Q: What does DFT-HSE06 give for hole-type charge carriers in DyCdGa (#189)?
A: The thermopower S with 1e+18 carriers/cm³ at 300 K is -11 uV/K, the thermopower S with 1e+19 carriers/cm³ at 300 K is -11 uV/K, the thermopower S with 1e+20 carriers/cm³ at 300 K is -12 uV/K and the thermopower S with 1e+21 carriers/cm³ at 300 K is 20 uV/K.

Task: estimate the r2SCAN + SOC result for n-type conduction in pucherite (bismuth orthovanadate).
Answer: thermopower S with 1e+18 carriers/cm³ at 300 K -740 uV/K, thermopower S with 1e+19 carriers/cm³ at 300 K -542 uV/K, thermopower S with 1e+20 carriers/cm³ at 300 K -345 uV/K and thermopower S with 1e+21 carriers/cm³ at 300 K -156 uV/K

Task: estimate the HSE06 + SOC result for n-type conduction in zirconium(IV) sulfide (#166).
Answer: thermopower S with 1e+18 carriers/cm³ at 300 K -566 uV/K, thermopower S with 1e+19 carriers/cm³ at 300 K -369 uV/K, thermopower S with 1e+20 carriers/cm³ at 300 K -184 uV/K and thermopower S with 1e+21 carriers/cm³ at 300 K -51 uV/K

Task: estimate the HSE06 + SOC result for n-type conduction in YScN2 (#123).
Answer: thermopower S with 1e+18 carriers/cm³ at 300 K -451 uV/K, thermopower S with 1e+19 carriers/cm³ at 300 K -256 uV/K, thermopower S with 1e+20 carriers/cm³ at 300 K -94 uV/K and thermopower S with 1e+21 carriers/cm³ at 300 K -23 uV/K

Q: What does r2SCAN + SOC give for holes in AgInP2Se6 (P-31c) (remark: The undoped crystal's own electrons and holes change the coefficient by 10 μV/K or more up to 10¹⁹ per cm³ at 900 K, and the second set's often at heavier doping and lower temperature too. Those values hang on the gap, and on giving electrons and holes the same relaxation time. r2SCAN usually makes a gap too narrow. HSE06 gives these bands a gap of 1.42 eV)?
A: The thermopower S with 1e+18 carriers/cm³ at 300 K is 640 uV/K, the thermopower S with 1e+19 carriers/cm³ at 300 K is 442 uV/K, the thermopower S with 1e+20 carriers/cm³ at 300 K is 252 uV/K and the thermopower S with 1e+21 carriers/cm³ at 300 K is 100 uV/K.

Task: estimate the HSE06 + SOC result for hole-type charge carriers in Pb3Mg3(TeO6)(PO4)2 (#150).
Answer: thermopower S with 1e+18 carriers/cm³ at 300 K 619 uV/K, thermopower S with 1e+19 carriers/cm³ at 300 K 422 uV/K, thermopower S with 1e+20 carriers/cm³ at 300 K 236 uV/K and thermopower S with 1e+21 carriers/cm³ at 300 K 91 uV/K

Task: estimate the r2SCAN + SOC result for hole-type charge carriers in lead zirconate titanate 50/50 (#99).
Answer: thermopower S with 1e+18 carriers/cm³ at 300 K 502 uV/K, thermopower S with 1e+19 carriers/cm³ at 300 K 305 uV/K, thermopower S with 1e+20 carriers/cm³ at 300 K 127 uV/K and thermopower S with 1e+21 carriers/cm³ at 300 K 34 uV/K

Task: estimate the r2SCAN + SOC result for electrons in UH12C8O6 (P-1) (remark: The electrons are so heavy that they may hop rather than move in bands, which the calculation assumes).
Answer: thermopower S with 1e+18 carriers/cm³ at 300 K -773 uV/K, thermopower S with 1e+19 carriers/cm³ at 300 K -574 uV/K, thermopower S with 1e+20 carriers/cm³ at 300 K -375 uV/K and thermopower S with 1e+21 carriers/cm³ at 300 K -167 uV/K